We ran r2SCAN on a neutral Ga-site vacancy (7-fold site) in Pt<sub>3</sub>Ga<sub>7</sub> (Im-3m, #229) (40-atom supercell, Pt-rich conditions) and found that its formation energy is 1.09 eV.

We ran r2SCAN on a neutral Se-on-S antisite defect (site 3 of 3) in Zr<sub>2</sub>S<sub>3</sub>Se (P3m1, #156) (24-atom supercell, elemental reference states) (remark: doubtful: it includes the strain energy of another functional's geometry) and found that its formation energy is 0.39 eV.

When a neutral Si-site vacancy (next to 5 Ge, 3 Mo and 2 W) in WMoGe<sub>2</sub>Si<sub>2</sub> (Cm, #8) (36-atom supercell, elemental reference states) is calculated with r2SCAN (remark: doubtful: it includes the strain energy of another functional's geometry), the formation energy is 2.03 eV.

When a neutral Zn-on-In antisite defect (4-fold site) in 3R-zinc indium sulfide (28-atom supercell, elemental reference states) is calculated with PET-OMat-S (machine-learned potential) (remark: doubtful: it includes the strain energy of another functional's geometry), the formation energy is -0.45 eV.